Co5ZrP2 (Immm, #71) by r2SCAN + spin-orbit coupling => orbital moment of Zr for a-axis magnetisation -0.004 μB, m_orb(Zr) for M ∥ b 0.001 μB
AlIrFeMn (F-43m, #216) by r2SCAN + spin-orbit coupling => Mn orbital moment for magnetization along [1 −1 1] 0.037 μB, Ir orbital moment for magnetization along [1 −1 1] -0.005 μB, Fe orbital moment for magnetization along [110] 0.052 μB
MnWF6 (R-3) by r2SCAN + spin-orbit coupling => μ_orb of Mn (spins ∥ c) 0.008 μB, μ_orb of W (spins ∥ c) -0.229 μB
IrCo5Fe2 (I4/mmm, #139) by r2SCAN + spin-orbit coupling => μ_orb of Fe (spins ∥ c) 0.046 μB, μ_orb of Ir (spins ∥ c) 0.172 μB, orbital moment of Fe for a-axis magnetisation 0.052 μB, orbital moment of Ir for a-axis magnetisation 0.164 μB